Computed values

compound  case  theory  remark  result
gaseous GeH2(SMe2)  name: (dimethyl sulfide)dihydridogermanium  G0W0@ωB97X-D3(BJ)//ωB97X-D3(BJ)  -  binding energy of occupied level 7, counted from the highest, with levels of like energy grouped 15.6 eV; binding energy of occupied level 8, counted from the highest, with levels of like energy grouped 16.2 eV; binding energy of occupied level 9, counted from the highest, with levels of like energy grouped 16.8 eV
gaseous SiF3(acac)  name: (acetylacetonato)trifluorosilane  G0W0@ωB97X-D3(BJ)//ωB97X-D3(BJ)  -  binding energy of occupied level 7, counted from the highest, with levels of like energy grouped 14.5 eV; binding energy of occupied level 8, counted from the highest, with levels of like energy grouped 14.7 eV; binding energy of occupied level 9, counted from the highest, with levels of like energy grouped 15.0 eV; binding energy of occupied level 10, counted from the highest, with levels of like energy grouped 15.5 eV; binding energy of occupied level 11, counted from the highest, with levels of like energy grouped 15.5 eV; binding energy of occupied level 12, counted from the highest, with levels of like energy grouped 15.5 eV
gaseous WOCl4(OMe2)  name: tetrachloro(dimethyl ether)oxotungsten  G0W0@ωB97X-D3(BJ)//ωB97X-D3(BJ)  not checked against measurements  binding energy of occupied level 7, counted from the highest, with levels of like energy grouped 12.9 eV; binding energy of occupied level 8, counted from the highest, with levels of like energy grouped 13.2 eV; binding energy of occupied level 9, counted from the highest, with levels of like energy grouped 13.8 eV; binding energy of occupied level 10, counted from the highest, with levels of like energy grouped 14.5 eV; binding energy of occupied level 11, counted from the highest, with levels of like energy grouped 14.5 eV; binding energy of occupied level 12, counted from the highest, with levels of like energy grouped 14.7 eV
gaseous SnEt  name: ethyltin  G0W0@ωB97X-D3(BJ)//ωB97X-D3(BJ)  not checked against measurements  binding energy of occupied level 7, counted from the highest, with levels of like energy grouped 13.7 eV; binding energy of occupied level 8, counted from the highest, with levels of like energy grouped 14.8 eV; binding energy of occupied level 9, counted from the highest, with levels of like energy grouped 14.9 eV; binding energy of occupied level 10, counted from the highest, with levels of like energy grouped 15.1 eV; binding energy of occupied level 11, counted from the highest, with levels of like energy grouped 20.0 eV; binding energy of occupied level 12, counted from the highest, with levels of like energy grouped 23.8 eV
gaseous SOI2  name: diiodooxosulfur  G0W0@ωB97X-D3(BJ)//ωB97X-D3(BJ)  -  binding energy of occupied level 7, counted from the highest, with levels of like energy grouped 15.2 eV; binding energy of occupied level 8, counted from the highest, with levels of like energy grouped 15.5 eV; binding energy of occupied level 9, counted from the highest, with levels of like energy grouped 15.5 eV; binding energy of occupied level 10, counted from the highest, with levels of like energy grouped 19.9 eV
gaseous HfEtCl2  name: dichloro(ethyl)hafnium  G0W0@ωB97X-D3(BJ)//ωB97X-D3(BJ)  not checked against measurements  binding energy of occupied level 7, counted from the highest, with levels of like energy grouped 13.3 eV; binding energy of occupied level 8, counted from the highest, with levels of like energy grouped 13.6 eV; binding energy of occupied level 9, counted from the highest, with levels of like energy grouped 14.9 eV; binding energy of occupied level 10, counted from the highest, with levels of like energy grouped 15.5 eV; binding energy of occupied level 11, counted from the highest, with levels of like energy grouped 20.2 eV; binding energy of occupied level 12, counted from the highest, with levels of like energy grouped 24.0 eV
gaseous MoCpH(CO)2  name: dicarbonyl(cyclopentadienyl)hydridomolybdenum  G0W0@ωB97X-D3(BJ)//ωB97X-D3(BJ)  not checked against measurements; a ground state's spin is unsure  binding energy of occupied level 7, counted from the highest, with levels of like energy grouped 13.9 eV; binding energy of occupied level 8, counted from the highest, with levels of like energy grouped 14.3 eV; binding energy of occupied level 9, counted from the highest, with levels of like energy grouped 14.7 eV; binding energy of occupied level 10, counted from the highest, with levels of like energy grouped 14.9 eV; binding energy of occupied level 11, counted from the highest, with levels of like energy grouped 15.1 eV; binding energy of occupied level 12, counted from the highest, with levels of like energy grouped 17.9 eV
gaseous TaMe4  name: tetramethyltantalum  G0W0@ωB97X-D3(BJ)//ωB97X-D3(BJ)  not checked against measurements; a structure keeps a stray imaginary mode  binding energy of occupied level 7, counted from the highest, with levels of like energy grouped 14.0 eV; binding energy of occupied level 8, counted from the highest, with levels of like energy grouped 21.5 eV
gaseous Ge(O)Me  name: methyloxogermanium  G0W0@ωB97X-D3(BJ)//ωB97X-D3(BJ)  not checked against measurements  binding energy of occupied level 7, counted from the highest, with levels of like energy grouped 15.3 eV; binding energy of occupied level 8, counted from the highest, with levels of like energy grouped 15.4 eV; binding energy of occupied level 9, counted from the highest, with levels of like energy grouped 16.1 eV; binding energy of occupied level 10, counted from the highest, with levels of like energy grouped 23.4 eV; binding energy of occupied level 11, counted from the highest, with levels of like energy grouped 27.2 eV; binding energy of occupied level 12, counted from the highest, with levels of like energy grouped 28.2 eV
gaseous ZrF(OH)3  name: fluorotrihydroxozirconium  G0W0@ωB97X-D3(BJ)//ωB97X-D3(BJ)  not checked against measurements  binding energy of occupied level 7, counted from the highest, with levels of like energy grouped 30.2 eV; binding energy of occupied level 8, counted from the highest, with levels of like energy grouped 34.3 eV; binding energy of occupied level 9, counted from the highest, with levels of like energy grouped 38.4 eV; binding energy of occupied level 10, counted from the highest, with levels of like energy grouped 38.8 eV
gaseous Rh(CO)2  name: dicarbonylrhodium  G0W0@ωB97X-D3(BJ)//ωB97X-D3(BJ)  not checked against measurements  binding energy of occupied level 7, counted from the highest, with levels of like energy grouped 15.5 eV; binding energy of occupied level 8, counted from the highest, with levels of like energy grouped 15.7 eV; binding energy of occupied level 9, counted from the highest, with levels of like energy grouped 15.8 eV; binding energy of occupied level 10, counted from the highest, with levels of like energy grouped 16.1 eV; binding energy of occupied level 11, counted from the highest, with levels of like energy grouped 18.9 eV; binding energy of occupied level 12, counted from the highest, with levels of like energy grouped 34.7 eV
gaseous GeH3(OtBu)  name: (tert-butoxy)germane  G0W0@ωB97X-D3(BJ)//ωB97X-D3(BJ)  -  binding energy of occupied level 7, counted from the highest, with levels of like energy grouped 13.3 eV; binding energy of occupied level 8, counted from the highest, with levels of like energy grouped 14.2 eV; binding energy of occupied level 9, counted from the highest, with levels of like energy grouped 15.5 eV; binding energy of occupied level 10, counted from the highest, with levels of like energy grouped 15.9 eV; binding energy of occupied level 11, counted from the highest, with levels of like energy grouped 17.6 eV; binding energy of occupied level 12, counted from the highest, with levels of like energy grouped 19.4 eV
gaseous AuCl(CO)  name: carbonylchlorogold  G0W0@ωB97X-D3(BJ)//ωB97X-D3(BJ)  not checked against measurements  binding energy of occupied level 7, counted from the highest, with levels of like energy grouped 18.5 eV; binding energy of occupied level 8, counted from the highest, with levels of like energy grouped 21.0 eV; binding energy of occupied level 9, counted from the highest, with levels of like energy grouped 24.0 eV; binding energy of occupied level 10, counted from the highest, with levels of like energy grouped 37.0 eV